Calculated properties

compound	space group	case	theory	remark	local spin population from Voronoi analysis [electrons]
monoclinic HfO2	P21/c	Ca on Hf's site next to interstitial Li, charge 0, spin 1/2, about C1 symmetry, nucleus: Hf with 7 O at 2.04 to 2.24 Å, 3.43 Å from the atom with the most spin	DD-PBE0 on HSE06 geometries	this charge is never the stable one	-0.003
4H-CSi	-	interstitial Ru, 4H polytype, charge +1, spin 1/2, about Cs symmetry, nucleus: Si with 4 C at 1.78 to 2.02 Å and 1 Ru at 2.14 Å, 2.14 Å from the atom with the most spin	r2SCAN on HSE06 geometries	-	0.036
diamond cubic Si	-	Ga on a lattice site paired with interstitial Mn, charge +1, spin 5/2, about C3v symmetry, nucleus: Si with 4 Si at 2.35 to 2.36 Å, 4.48 Å from the atom with the most spin, mean of 6 alike	PBEsol on HSE06 geometries	-	0.012